First-principles data

We ran transition-state theory on HSE06-D3(BJ)//r2SCAN+rVV10 on the reaction Cl* + H* → HCl(g) (recombinative desorption; both atoms leave one Ge atom) with both atoms from the first of two neighbouring top atoms that aren't dimerised (GeH-Cl and GeH-H) on otherwise H-covered Ge(001)-2×1 (2.56 nm² cell) (remark: r2SCAN+rVV10 missed its lab check on barriers) and found that its log10 of the rate constant in s⁻¹ at 300 °C is -3.2, its log10 of the rate constant in s⁻¹ at 400 °C is -0.7 and its log10 of the rate constant in s⁻¹ at 500 °C is 1.2.
We ran transition-state theory on rev-vdW-DF2//r2SCAN+rVV10 on the reaction O-H* + O-HfCl3* → (O)2HfCl2* + HCl (later ligand exchange; following O-H* + HfCl4 → O-HfCl3* + HCl; the grafted Hf is bonded to one O and one OH of the surface) on Si(100)-(2×1), with one OH and one H on each dimer, and every OH on the same side of the row (1.18 nm² cell) (remark: r2SCAN+rVV10 missed its lab check on barriers; the products lie above the transition state) and found that its log10 of the rate constant in s⁻¹ at 100 °C is 6.2, its log10 of the rate constant in s⁻¹ at 200 °C is 7.5, its log10 of the rate constant in s⁻¹ at 300 °C is 8.3 and its log10 of the rate constant in s⁻¹ at 400 °C is 8.9.
We ran transition-state theory on rev-vdW-DF2//r2SCAN+rVV10 on the reaction O-H* + Si2Cl6 → O-Si(SiCl3)Cl2* + HCl (first ligand exchange; SiCl3 = trichlorosilyl) on OH-terminated α-cristobalite SiO2(101), 4.9 single SiOH/nm² (cell cross-section 1.63 nm² parallel to the surface) (remark: r2SCAN+rVV10 missed its lab check on barriers) and found that its log k (base 10, s⁻¹) referenced to the adsorbed state, T = 300 °C is 5.8 and its log k (base 10, s⁻¹) referenced to the adsorbed state, T = 400 °C is 6.7.
When the reaction OH* → O* + H* (decomposition of an adsorbed fragment; the group's H moves to a surface N atom that is three or more bonds from its site, and its O atom bonds to a surface Ga atom that is two bonds from its site) at two bonded surface atoms (Ga-OH and N-H) on otherwise clean GaN(11-20) (calculated in a cell of 1.14 square nanometers) is calculated with transition-state theory on r2SCAN+rVV10 (remark: this method missed its lab check on barriers), the log10 of the rate constant of crossing the barrier in s⁻¹ (from the start of the path, 700 °C) is 5.8, the log10 of the rate constant of crossing the barrier in s⁻¹ (from the start of the path, 900 °C) is 7.0 and the log10 of the rate constant of crossing the barrier in s⁻¹ (from the start of the path, 1100 °C) is 7.8.
We ran transition-state theory on rev-vdW-DF2//r2SCAN+rVV10 on the reaction CH3* → CH2* + H* (decomposition of an adsorbed fragment; the group's H moves to a surface C atom that is two bonds from its site) at two neighbouring top atoms (C-CH3 and bare C) on otherwise H-covered 4H-SiC(000-1) (0.98 nm² cell) (remark: r2SCAN+rVV10 missed its lab check on barriers) and found that its log10 of the rate constant in s⁻¹ at 1100 °C is 9.0, its log10 of the rate constant in s⁻¹ at 1350 °C is 9.7 and its log10 of the rate constant in s⁻¹ at 1600 °C is 10.1.
When the etch step *WOF3 + *F → WOF4(g) (the W is an adatom, and takes F from the terrace) on W(110) at a terrace loading of 3.5 F/nm² (simulation cell with a 1.13 nm² cross-section parallel to the surface) is calculated with transition-state theory on RPBE//r2SCAN+rVV10 (remark: not checked against measurements; a higher saddle may lie on the way; the products lie above the transition state), the log10 of the rate constant for crossing the barrier (in s⁻¹) at 25 °C is -4.9, the log10 of the rate constant for crossing the barrier (in s⁻¹) at 250 °C is 2.5 and the log10 of the rate constant for crossing the barrier (in s⁻¹) at 600 °C is 6.5.
When the etch step (*Ge)(*GeH)(*Si)Si(OH) + H2O(g) + H2O(g) → (*Ge)(*GeH)Si(OH)2 + *SiH + H2O(g) (H2O breaking the Si-Si back bond, with a second H2O as the proton's relay) on (100) surface of Si0.5Ge0.5 in the 2×1 reconstruction with one H at each end of every dimer (reacting Si initially bonded to O (1.66 Å), Si (2.36 Å), Ge (2.41 Å) and Ge (2.47 Å), breaking the 2.36 Å bond, cell area 1.22 nm²) is calculated with transition-state theory on HSE06-D3(BJ)//r2SCAN+rVV10 (remark: r2SCAN+rVV10 missed its lab check on barriers; one random arrangement of the alloy), the decadic logarithm of the barrier-crossing rate constant in s⁻¹ from the adsorbed state at 25 °C is -14.3, the decadic logarithm of the barrier-crossing rate constant in s⁻¹ from the adsorbed state at 250 °C is -3.7 and the decadic logarithm of the barrier-crossing rate constant in s⁻¹ from the adsorbed state at 600 °C is 2.0.
When the ligand transfer F* + AlH(CH3)2 → H* + AlF(CH3)2, which hands H to a top Zr atom (originally bonded to 6 F) on (100) crystal plane of beta-phase ZrF4, as a surface (simulation cell with a 1.54 nm² cross-section parallel to the surface) is calculated with transition-state theory on HSE06-D3(BJ)//r2SCAN+rVV10 (remark: r2SCAN+rVV10 missed its lab check on barriers; a higher saddle may lie on the way; a lower path may exist; the products lie above the transition state), the common logarithm of the elementary-step rate constant in s⁻¹ at 150 °C, referenced to the adsorbed state is 4.8, the common logarithm of the elementary-step rate constant in s⁻¹ at 250 °C, referenced to the adsorbed state is 6.3 and the common logarithm of the elementary-step rate constant in s⁻¹ at 350 °C, referenced to the adsorbed state is 7.3.